Computed values

| Crystal | Symmetry | System | measured | Method | Remark | Result |
|---|---|---|---|---|---|---|
| Au2 Cu3 Pt2 | C2/m, #12 | recoil-free γ-ray resonance absorption by gold-197 | - | r2SCAN | - | quadrupole splitting ΔE_Q of Au 0.92 mm/s; principal EFG component V_zz at the Au site 8.17 ×10²¹ V/m²; EFG asymmetry parameter η at the Au site 0.61 |
| Hg2ReO5(OH) | Cm | - | - | r2SCAN+rVV10 | - | principal EFG component V_zz at the Hg site -54.9 ×10²¹ V/m²; EFG asymmetry parameter η at the Hg site 0.18; absolute value of eQV_zz/h at the mercury nucleus 514 MHz; highest NQR transition frequency for Hg 258 MHz |
| Ni1 Se7 Ta2 | C2/m, #12 | negative charge carriers (e⁻) | - | r2SCAN + SOC | The undoped crystal's own electrons and holes change the coefficient by 10 μV/K or more up to 10²⁰ per cm³ at 300 K, up to 10²⁰ at 600 K and up to 10²¹ at 900 K, and the second set's often at heavier doping and lower temperature too. Those values, of which some even have their sign reversed, hang on the overlap, and on giving electrons and holes the same relaxation time. r2SCAN can close a real gap. HSE06 gives these bands no gap | S at carrier concentration 1e+18 cm⁻³ and T = 900 K 6 uV/K; S at carrier concentration 1e+19 cm⁻³ and T = 900 K 5 uV/K; S at carrier concentration 1e+20 cm⁻³ and T = 900 K 0 uV/K |
| tungstenite (tungsten disulfide) | P6_3/mmc, #194 | arsenic-on-tungsten substitution (As_W), under the most favorable growth conditions for the defect | - | r2SCAN+rVV10 with HSE06 band edges | - | formation energy (charge 0, Fermi level at VBM) 3.28 eV; formation energy (charge -1, Fermi level at VBM) 3.65 eV |
| Ce3 Ge2 Ni1 | Pnma, #62 | - | - | r2SCAN | - | mean Ce Bader volume 24.0 Å³; mean Ni Bader volume 17.8 Å³; mean Ge Bader volume 28.7 Å³ |
| Ba2 La1 Nb1 O6 | C2/m, #12 | titanium-on-niobium substitution (Ti_Nb), under the most favorable growth conditions for the defect | - | r2SCAN with HSE06 band edges | - | energy of defect formation with the Fermi level at the gap centre 0.40 eV |
| Ir1 Rh1 W2 | Pmmm, #47 | recoil-free γ-ray resonance absorption by iridium-193 | - | r2SCAN | - | quadrupole splitting ΔE_Q of Ir -1.05 mm/s; principal EFG component V_zz at the Ir site -6.65 ×10²¹ V/m²; EFG asymmetry parameter η at the Ir site 0.39 |
| Ge1 O4 V1 | I-4, #82 | at a temperature of 600 K | - | r2SCAN+U | - | phonon thermal conductivity along the a axis 2.4 W/(m K); κ_L,b 2.4 W/(m K); lattice part of the thermal conductivity along c 1.8 W/(m K) |
| MnGa | I41/amd | - | MnGa (L1_0, P4/mmm): magnetic anisotropy constant = 2.17 MJ/m³ (perpendicular anisotropy, highest reported value) | r2SCAN + SOC | - | magnetocrystalline anisotropy energy per unit volume -0.10 MJ/m³; MCA energy -0.018 meV per magnetic atom |
| LiTi2O4 spinel | - | - | - | HSE06+D3 | - | net magnetic moment μ 0.0 Bohr magnetons per atom |
| ZnxNi1−xO (x = 0.75) | P6_3mc, #186 | disordered solid solution | - | r2SCAN | - | net spin magnetization 0.00 Bohr magnetons per atom |
| Nb6Pd5Au | Immm | 197Au Mössbauer spectrum | - | r2SCAN | - | quadrupole splitting ΔE_Q of Au -1.37 mm/s; principal EFG component V_zz at the Au site -12.9 ×10²¹ V/m²; EFG asymmetry parameter η at the Au site 0.00 |